regular Si-O bond near the a-La$_2$O$_3$/a-SiO$_2$ interface (2.7 Å into the amorphous SiO2 from interface 1, total charge 0, reaction: Si-O + NH3 → Si-NH2 + H-O) was studied in r²SCAN (remark: one path at one site in one model; not checked against measurements), where its E$_a$ (forward) equals 2.65 eV, its backward barrier equals 2.60 eV and its energy of the final state relative to the initial state equals 0.05 eV.
The 24 In atoms in amorphous In-Ga-Zn-O (In:Ga:Zn = 2:1:3) (quenched sample no. 4, free of defects) was studied in r²SCAN (remark: not checked against measurements; a learned potential made the glass), where its mean In 1s core-level binding-energy shift in the initial-state approximation for the 11 sites bonded to 5 O, with respect to the mean of all In sites equals 0.18 eV and its mean In 1s core-level binding-energy shift in the initial-state approximation for the 13 sites bonded to 6 O, with respect to the mean of all In sites equals -0.15 eV.
Within HSE06 ΔSCF on r2SCAN geometries, a Ga atom (neighbours O at 1.83, 1.85 and 1.86 Å; H at 1.59 Å; nearest metal Ga at 2.87 Å; 1.59 Å from the defect) at an O vacancy holding two H (charge +2; as one H on metal and a hydroxyl; the missing O was bonded to 2 Ga and 1 Zn; nearest metals Ga at 1.7 Å, Zn at 2.0 Å, Ga at 2.5 Å, Zn at 2.9 Å and Ga at 3.1 Å) in amorphous Ga-Zn-O with Ga:Zn = 2:1 (remark: not checked against measurements; a learned potential made the glass; includes a lasting rearrangement of the glass; without the cell's charged background, about 0.2 eV higher per unit of positive charge) is found to have a Ga 2p binding energy relative to the average for gallium in the defect-free film of -0.10 eV.
Co(iPr-amd)2 adsorbed on Si-terminated CoSi2(111) precovered with 6.1 H per nm² (1.49 nm² cell, iPr-amd: N,N'-diisopropylacetamidinate) was studied in optB88-vdW//rev-vdW-DF2 (remark: the same calculation in rev-vdW-DF2 missed its lab check on clean surfaces), where its adsorption energy E$_{ads}$ (negative = bound) equals -2.29 eV and its shift in adsorption energy vs. the clean surface (positive if weaker) equals 0.56 eV.
Within GGA-PBEsol, Co [P6$_3$/mmc, no. 194] (tensile loading in the [10-11] direction, uniaxial stress state) is found to have a net magnetic moment M per 2-atom cell at tensile strain ε = 8.1% of 3.22 μ_B, a net magnetic moment M per 2-atom cell at tensile strain ε = 8.8% of 3.23 μ_B and a net magnetic moment M per 2-atom cell at tensile strain ε = 10% of 3.23 μ_B.
Within HSE, beryllium at the gallium position adjacent to hafnium at the gallium position in monoclinic Ga$_2$O$_3$ (charge +1, spin 1/2, on the Ga site with 4 O at a mean 1.84 Å and the Ga site with 6 O at a mean 2.00 Å, about C1 symmetry, nucleus: Ga with 4 O at 1.83 to 1.88 Å, 3.35 Å from the atom with the most spin) (remark: the isotropic part lacks core polarization) is found to have a ⁶⁹Ga isotropic hyperfine coupling of -3.25 MHz and a dipolar hyperfine coupling T(⁶⁹Ga) (A∥ = A$_{iso}$ + 2T) of 0.41 MHz.
one Rh atom filling a single Ni vacancy 4.3 Å beneath the Al-terminated (100) facet of NiAl was studied in rev-vdW-DF2 (remark: this method missed its lab check on pure metals; the clean slab may be magnetic), where its E$_f$(Rh_Ni) vs. solid Rh and FM bulk Ni equals -0.65 eV.
An O atom (neighbours Ga at 1.84 Å (which has 4 O), Zn at 2.02 Å (4 O), In at 2.03 Å (4 O); 3.01 Å from the defect) at an O vacancy (charge 0; the missing O was bonded to 1 In and 2 Zn; nearest metals Zn at 1.7 Å, Zn at 1.7 Å, In at 2.5 Å, Ga at 3.6 Å and Zn at 3.6 Å) in amorphous InGaZnO4 (cooled at 270 K/ps) was studied in r2SCAN with a full core hole (remark: such values missed their lab check; a learned potential made the glass), where its defect-induced shift of the same atom's O K-edge onset equals -0.84 eV and its O K-edge NEXAFS centroid shift referenced to the same atom without the defect equals -0.07 eV.
a short-circuited Mo(110)/HfO$_2$(001)/Mo(110) capacitor with a polar Pca2_1 film (8 cation planes thick, bcc Mo strained to fit the film, abrupt single-domain model, polarization counted from cubic fluorite, with 1 O added for each outermost cation at its top interface, polarized away from the top interface) was studied in RPBE on r2SCAN+rVV10 geometries (remark: not checked against measurements), where its n-type Schottky barrier shift at the top interface with respect to the stoichiometric case equals 0.34 eV.
An O atom (bonded to 2 In and 1 Ga; 3.62 Å from the defect) at an O vacancy holding one H (charge -1; as H on metal; the missing O was bonded to 2 In and 1 Ga; nearest metals Ga at 1.5 Å, In at 1.8 Å, In at 2.3 Å, Ga at 3.0 Å and Ga at 3.3 Å) in amorphous In-Ga oxide (In:Ga = 1:1) was studied in r²SCAN (remark: such values missed their lab check; a learned potential made the glass; it may ionize in a larger cell; metals trap two of the electrons, and in HSE06 such forms are almost never as stable as charge +1), where its ¹⁷O quadrupole coupling C_Q (eQV_zz/h) equals 4.03 MHz and its asymmetry parameter η of the electric field gradient tensor equals 0.57.
Mg on Zn's site in Zn4SeS3 [P-43m] (an ordered alloy) was studied in HSE, where its shortest Mg–S separation, defect charge 0 equals 2.41 Å and its off-centre displacement of the Mg atom at charge 0 equals 0.02 Å.
Within ωB97X-D3(BJ), gaseous NbHEt4⁺ (doublet, rearranged, cation of: tetraethylhydridoniobium) is found to have a Hirshfeld charge on Nb of 0.67 e and a Hirshfeld spin population ρ$_{spin}$(Nb) of 0.79.
Within LDA on r2SCAN+rVV10 geometries, an MFM capacitor of tetragonal (P4mm) KNbO$_3$ (001) with its Ru-terminated RuAl(001) top and bottom electrodes shorted (16 cation planes, NbO$_2$/KO terminated (bottom/top), CsCl-type RuAl electrodes strained to the film, abrupt monodomain model, P pointing away from the top interface) (remark: the same calculation in HSE06 missed its lab check; the electrode is strained by up to 5.8%; sensitive to the k-mesh; carriers spilled into the film in r2SCAN+rVV10, so barriers and fields reflect a pinned band edge, not the interface) is found to have an electron Schottky barrier height with polarization pointing away from the interface of 0.05 eV, a Schottky barrier for electrons Φ$_{Bn}$ (P toward the contact) of -0.40 eV, a hole Schottky barrier height with polarization pointing away from the interface of 1.47 eV and a hole barrier Φ$_h$ at the interface with positive bound polarization charge of 1.93 eV.
Within r2SCAN ΔSCF, an In atom (with a share of the trapped electrons; neighbours O at 2.14, 2.24, 2.25 and 2.50 Å; nearest metal Zn at 2.92 Å; 3.23 Å from the defect) at interstitial H (charge -1; as a hydroxyl; nearest metals Zn at 2.4 Å, Zn at 2.5 Å, Zn at 2.5 Å, Ga at 2.5 Å and Zn at 2.9 Å) in amorphous In-Ga-Zn-O (In:Ga:Zn = 1:1:2) (remark: not checked against measurements; a learned potential made the glass; it may ionize in a larger cell; metals trap two of the electrons, and in HSE06 such forms are almost never as stable as charge +1; without the cell's charged background, about 0.2 eV higher per unit of positive charge) is found to have an In 3d binding energy relative to the average for indium in the defect-free film of -1.18 eV.
Within HSE, cobalt at the tantalum position in B-Ta$_2$O$_5$ is found to have a shortest Co–O separation, defect charge +6 of 1.75 Å, an off-centre displacement of the Co atom at charge +6 of 1.07 Å, a shortest Co–O separation, defect charge +4 of 1.73 Å, an off-centre displacement of the Co atom at charge +4 of 0.79 Å, a shortest Co–O separation, defect charge -1 of 1.82 Å and an off-centre displacement of the Co atom at charge -1 of 0.07 Å.
The band of the umbrella of CH3 bonded to Si (2 modes per cell) at the reacting site after the step O-H* + SiMe3(NC4H8) → O-SiMe2(NC4H8)* + CH4 on low-cristobalite SiO$_2$(101) (single-silanol coverage: 4.9 nm⁻²) (1.6 nm² supercell) was studied in GGA-PBEsol (remark: not checked against measurements; the product may have lower forms), where its I$_{IR}$ per cell (E ⊥ surface) equals 7.7 km/mol.
The reaction 1/2 O2(g) → O(surface) on diamond(100)-(2×1), with one H on each dimer atom, after adsorbing 2.0 O per nm² (surface unit cell of 1.01 nm²) was studied in rev-vdW-DF2//r2SCAN+rVV10 (remark: r2SCAN+rVV10 missed its lab check on metals; a rebuilt layer, which a real surface needn't reach), where its mean energy of reaction for building up this coverage from zero equals -1.74 eV and its mean reaction energy between 1.0 nm⁻² and this coverage equals -1.80 eV.
GaN(0001), with three F for every four top Ga atoms, after replacing 1.0 N per nm² by 3 F each (surface unit cell of 1.05 nm²) was studied in rev-vdW-DF2//r2SCAN+rVV10 (remark: a rebuilt layer, which a real surface needn't reach; the polar slab has an unscreened field), where its modification-induced vacuum level shift, measured against the potential deep inside the slab equals -0.44 eV.
[GeF$_2$(OH)]− in water (trigonal-pyramidal shape, multiplicity 1) was studied in B3LYP-D4/C-PCM with no outer waters, where its max. harmonic vib. freq. equals 3787 cm^-1.
Al on Si's site with added H near the interface of nitrided SiO2 on the polar faces of 4H-SiC (0.5 Å into the 4H-SiC from interface 1 (4H-SiC Si face (0001), SiO$_2$ nitrided)) was studied in TASK (remark: one site in one model; a metastable level in HSE06; its depth differs with its charge; the same calculation in HSE06 missed its lab check), where its thermodynamic charge-state transition energy (0/-1) measured from the valence band top of 4H-SiC equals 2.28 eV.
Within HSE, iridium at the silicon position in β-Si$_3$N$_4$ (charge -2, spin 1/2, about C1 symmetry, nucleus: Ir with 5 N at 2.01 to 2.43 Å, part of the defect and with the most spin) (remark: transition-metal guests' couplings missed their lab check; the ground state is unsure; much of the isotropic part may be the PAW potential's error; the PAW potential made test molecules' isotropic parts too large; the orbital term is left out, and may be large; the isotropic part lacks core polarization; in a test radical the isotropic part was over 25% off the all-electron value) is found to have a principal value of A(¹⁹³Ir) with the smallest absolute value of -9.39 MHz, an intermediate-magnitude principal value of the ¹⁹³Ir hyperfine tensor of -27.6 MHz and a ¹⁹³Ir A-tensor principal component of greatest magnitude of 57.9 MHz.
Osmium at the tin position in rutile SnO$_2$ (charge +1, spin 3/2, about D2h symmetry, nucleus: O with 1 Os at 1.96 Å and 2 Sn at 2.11 to 2.13 Å, 1.96 Å from the atom with the most spin, mean of 4 alike) was studied in PBEsol on HSE06 geometries, where its ¹⁷O isotropic hyperfine coupling constant equals -1.93 MHz, its uniaxial hyperfine constant b of the oxygen-17 nucleus (A∥ = a + 2b) equals -4.86 MHz, its ¹⁷O quadrupolar coupling constant C$_Q$ equals 5.80 MHz and its net unpaired spin inside the atomic Voronoi polyhedron equals 0.153 electrons.
Within HSE, interstitial O near the SiO$_2$/Si(110) interface (4.8 Å from interface 1 in a-SiO$_2$, bonded to 2 Si for q = 0 and to 2 Si for q = -2) (remark: one site in one model; the defect moves or rebonds away from this site) is found to have a net spin polarization N↑ − N↓ in charge state 0 of 0.00 μ_B, a closest-neighbor bond length of the O atom, to Si, charge state 0 of 1.617 Å and a Q(O) from IAO analysis, charge state 0 of -0.92 e.
The solute element Ru at the (110)-oriented free surface of W [Im-3m, no. 229] (surface: vicinal (5 4 -1), unreconstructed, step direction: [1-11], terrace width: 11.6 Å, line density: 1 Ru per 8.2 Å of step, site: terrace center, top layer, substituting W) was studied in GGA-PBEsol (remark: converged only to about 0.04 eV), where its work function minus that of the bare surface equals -0.01 eV.
Within r2SCAN+rVV10//rev-vdW-DF2, the reaction SiHCl3* → SiCl3* + H* on Si-terminated PtSi(011) (axes b < a < c) precovered with 3.8 CH3 per nm² (1.58 nm² surface supercell) (remark: the same calculation in rev-vdW-DF2 missed its lab check on clean surfaces' barriers) is found to have a forward activation barrier from the adsorbed reactant of 0.21 eV, an apparent activation energy relative to the gas-phase reactant of -0.30 eV and a transition-state energy relative to that on the clean surface, both referenced to the gas phase of -0.18 eV.
A neutral Mg atom on Ga's site in clean GaAs(001)-β2(2×4) (2.55 nm² cell) was studied in RPBE//r2SCAN+rVV10 (remark: r2SCAN+rVV10 missed its lab check; a carrier lies partly on the slab's underside; may include the trapping of the dopant's carrier), where its E$_{seg}$, 6th → 2nd atomic layer (4-fold site), negative if favorable equals 0.04 eV, its energy change on moving the atom from the sixth atomic layer to a threefold second-layer site, negative if favourable equals -0.01 eV and its segregation energy from the sixth to the fourth atomic layer, negative if favourable equals -0.11 eV.
Within RPBE on rescaled r2SCAN geometries, a suspended (11-20)-oriented film, 0.65 nm in thickness, of MoP [P-6m2, no. 187] (4 layers of atoms, upper face decorated with ordered nitrogen adatoms at an areal density of 5.6 nm⁻²) (remark: this method missed its lab check on elements' work functions) is found to have a (Φ$_{top}$ + Φ$_{bottom}$)/2 of 4.73 eV.
the reaction SiH4* → SiH3* + H* on Co/Si-terminated CoSi(100) precovered with 1.3 iPr-amd per nm² (1.56 nm² cell, iPr-amd: N,N'-diisopropylacetamidinate) was studied in harmonic transition-state theory on optB88-vdW//rev-vdW-DF2 (remark: the same calculation in rev-vdW-DF2 missed its lab check on clean surfaces' barriers; the saddle has no imaginary mode on a rigid slab; the saddle is mainly another motion than the bond's breaking), where its log10 of the reverse rate coefficient in s⁻¹ per surface site at 300 °C, for unit coverages of the reacting species equals 9.2 and its log10 of the unblocked reaction probability per gas-surface encounter at 300 °C (no blocking by the layer) equals 0.0.
Within r²SCAN, an O atom (bonded to 1 In and 2 Zn; 2.89 Å from the defect) at an O vacancy holding one H (charge +1; as H on metal; the missing O was bonded to 3 In and 1 Zn; nearest metals In at 2.1 Å, Zn at 2.4 Å, In at 2.6 Å, In at 2.7 Å and In at 3.0 Å) in amorphous In-Zn-O with In:Zn = 2:1 (remark: such values missed their lab check; a learned potential made the glass; includes a lasting rearrangement of the glass) is found to have a ¹⁷O quadrupole coupling C_Q (eQV_zz/h) of 2.21 MHz and an asymmetry parameter η of the electric field gradient tensor of 0.89.
A Co atom (bonded to 5 C, and to 2 Al and 2 Ru of the surface) of intact adsorbed CoCp2 on clean (110) surface of RuAl (adsorption density 1.00 nm⁻²) was studied in r2SCAN ΔSCF on r2SCAN+rVV10 geometries (remark: not checked against measurements; partly dissociated, with a bond stretched by over 18%; may be in another magnetic state; at best metastable, as a reacted form is lower; less sure for a transition metal in a compound), where its core-level Co 2p3/2 binding-energy shift (relative to Co bonded to 7 C in gaseous CoCp(CO)2, after adding the adsorbate-free surface's work function) equals -3.84 eV, its initial-state part of the Co 2p3/2 shift (relative to Co bonded to 7 C in gaseous CoCp(CO)2, after adding the adsorbate-free surface's work function) equals -0.49 eV and its final-state (screening) part of the Co 2p3/2 shift (relative to Co bonded to 7 C in gaseous CoCp(CO)2, after adding the adsorbate-free surface's work function) equals -3.35 eV.
Within HSE06 on r2SCAN geometries, an O atom (bonded to 4 In; 3.28 Å from the defect) at an O vacancy (charge 0; the missing O was bonded to 1 In and 3 Zn; nearest metals In at 1.8 Å, Zn at 1.9 Å, Zn at 2.1 Å, Zn at 2.7 Å and Zn at 3.7 Å) in amorphous In-Ga-Zn-O (In:Ga:Zn = 5:1:6) (remark: such values missed their lab check; a learned potential made the glass) is found to have a ¹⁷O quadrupole coupling C_Q (eQV_zz/h) of 2.94 MHz.
Within transition-state theory with Eckart tunneling on ωB97M-V//ωB97X-D3(BJ), the gas-phase oxidative addition Pt(CH3)2(cod) + HF → PtH(CH3)2(cod)F (cod: 1,5-cyclooctadiene) (remark: this method missed its lab check on rates; a far lower saddle may exist; may be far slower at low pressure) is found to have a log₁₀[k$_∞$(100 °C)/(cm³ molec⁻¹ s⁻¹)] of -36.9, a log₁₀[k$_∞$(200 °C)/(cm³ molec⁻¹ s⁻¹)] of -31.8, a log₁₀[k$_∞$(300 °C)/(cm³ molec⁻¹ s⁻¹)] of -28.4 and a log₁₀[k$_∞$(400 °C)/(cm³ molec⁻¹ s⁻¹)] of -26.0.